Calculations on Al₂BAs₃ in Imm2 (under +2.25% shear between [001] and [100]) with HSE yield a calculated direct band gap of 1.748 eV. Calculations on HgPbZn₂S₃Se in Cm with HSE yield a volume per atom of 26.6 Å3/atom. In experiments on unstrained CrSi2 (P6222), the smallest direct gap is 0.67 eV (optical absorption). With LC-ωPBE, we obtain for C40 chromium disilicide (+1.5% biaxial strain in (0001), no Poisson relaxation) a calculated direct band gap of 6.096 eV. With GGA-PBEsol, we obtain for K2CuAuCl6 in I4/mmm a volume per atom of 25.0 Å3/atom. Calculations on BaFePtP2 in F222 (-1.5% uniaxial strain along [110]) with GGA-PBEsol yield a first-shell Ba bond distance (max.) of 4.334 Å and a strain averaged over the two transverse directions of 0.433 %. Calculations on davemaoite (calcium metasilicate) in Pm-3m (biaxially strained by -0.75% in the (001) plane) with GGA-PBEsol yield a directional harmonic mean hole mass ⟨1/m_h*⟩⁻¹ of 0.883 mₑ, a ΔE vs. the undeformed cell of 1.318 meV atom⁻¹ and an avg. in-plane stress (+ = tension) of -3.186 GPa. With HSE, we obtain for CsSr₂BiO₅ in Immm a formation energy of -1.94 eV atom⁻¹. With r2SCAN+D3(BJ), we obtain for ZnAs₂Te in R3m a volume per atom of 24.7 Å3/atom. Calculations on SnPt₂S₃Se₃ in P3m1 (biaxially strained by -0.8% in the (0001) plane) with HSE06+D3 yield a strain perpendicular to the (0001) plane of 1.294 %. Calculations on TiAuTl₂ in P4/mmm with r²SCAN yield a density of 13.21 g/cc, a mean nearest-neighbour distance of 3.044 Å, a lattice constant a of 4.444 Å, a lattice parameter c of 4.159 Å and a mean distance between the thallium site and the 12 closest atoms of 3.077 Å. With GGA-PBEsol, we obtain for SnAl₂O₄ in Cmcm a lowest optical-branch frequency at the BZ center (negative for an imaginary mode) of -235.5 cm-1, a ⟨ε_∞⟩ of 5.861 and a static refractive index n(0) averaged over directions of 2.421. Calculations on FeCoPt₆ in I4/mmm with SevenNet-0 (machine-learned potential) yield a formation energy of 0.02 eV atom⁻¹. With r2SCAN+D3(BJ), we obtain for C₁₀H₆O₆ in C2/c (at 1.5 GPa) a calculated bandgap energy of 2.40 eV. With SevenNet-0 (machine-learned potential), we obtain for NbMoRu2Co4 in Cmmm a lowest optical-branch frequency at the BZ center (negative for an imaginary mode) of 63.59 cm-1. Calculations on Na₂GeMoN₄ in I-4 with GGA-PBEsol yield a Debye temperature (elastic) of 434.6 K. With GGA-PBEsol, we obtain for orthorhombic CV₂ (at 10 GPa) (remark: doubtful: two programs disagree under PBEsol) a reflectance (589 nm) of 58.34 %, a n at 589 nm of 3.737 and a k (589 nm) of 3.666.